DFT results

[r2SCAN+rVV10] ZnO, layered hexagonal, buckling suppressed by constraint, cation-site dopants Na (4.17%) and In (4.17%), fully relaxed, single Zn44Na2In2O48 SQS: Q_Bader(Zn), mean = 1.31 e, Q_Bader(Na), mean = 0.85 e, Q_Bader(In), mean = 1.88 e, Q_Bader(O), mean = -1.31 e
[r2SCAN+rVV10] planar-constrained hexagonal h-Zn0.67Mg0.33O doped with Zr on 2.08% of cation sites and charge-balanced by 2.08% cation vacancies, fully relaxed, single Zn30Mg16ZrO48 SQS: Q_Bader(Zn), mean = 1.30 e, Q_Bader(Mg), mean = 1.74 e, Q_Bader(Zr), mean = 2.56 e, Q_Bader(O), mean = -1.45 e
[r2SCAN+rVV10] zb-Zn0.67Mg0.33O:Sr with Sr on 4.17% of cation sites, fully relaxed, single Zn30Mg16Sr2O48 SQS: Q_Bader(Zn), mean = 1.26 e, Q_Bader(Mg), mean = 1.73 e, Q_Bader(Sr), mean = 1.53 e, Q_Bader(O), mean = -1.43 e